* bond scission in SiCl3N(CH3)2* yielding SiCl2N(CH3)2* + Cl* on hexagonal MoSi2(10-11) terminated by Si atoms: rev-vdW-DF2 (remark: the saddle is mainly another motion than the bond's breaking) Si-Cl distance in the transition state (breaking bond) 2.19 Å, magnitude of the transition state's imaginary frequency (rigid slab) 44 cm-1, net Bader charge on the adsorbate in the transition state -0.56 e, zero-point correction to the forward barrier -0.01 eV
* surface reaction SiCl2I(a) → SiClI(a) + Cl(a) on the Si termination of TiSi(210) (unit cell axes b < c < a): rev-vdW-DF2 Si-Cl distance in the transition state (breaking bond) 2.98 Å, magnitude of the transition state's imaginary frequency (rigid slab) 70 cm-1, net Bader charge on the adsorbate in the transition state -0.84 e, zero-point correction to the forward barrier -0.01 eV
* the reaction SiCl2OH* → SiClOH* + Cl* on Ru/Si-terminated CsCl-type RuSi(110): rev-vdW-DF2 Si-Cl distance in the transition state (breaking bond) 3.48 Å, magnitude of the transition state's imaginary frequency (rigid slab) 54 cm-1, net Bader charge on the adsorbate in the transition state -0.20 e, zero-point correction to the forward barrier -0.02 eV
* splitting of surface-bound SiCl into adsorbed chlorine and silicon atoms on W(110): rev-vdW-DF2 (remark: the saddle is mainly another motion than the bond's breaking) Si-Cl distance in the transition state (breaking bond) 2.17 Å, magnitude of the transition state's imaginary frequency (rigid slab) 75 cm-1, net Bader charge on the adsorbate in the transition state -0.41 e, zero-point correction to the forward barrier -0.01 eV